DFT results

Mg2GeO4 (Pbam) by LDA => conduction-band effective mass 0.33 m0
CdIn4Sn4 (Cm) by GGA-PBEsol (remark: doubtful: the cell and its end members may not have kept one structure) => energy of mixing ΔE_mix (reference states: CdIn8 and CdSn8, both in space group I4/mmm) 1.283 meV per atom
Na2SrPbCl6 (R3), neutral missing Na atom (site 1 of 2), 40-atom cell by WC (remark: doubtful: the moment doesn't fit the electron count, so bands are partly filled on this k-mesh) => net spin magnetization integrated over the cell 0.897 μ_B, highest spin moment of any atom 0.040 μ_B
In6AlPSb6 (P1) by HISS => computed widest band gap in the vicinity of the Fermi level 1.153 eV, computed energy gap between occupied and unoccupied states 1.153 eV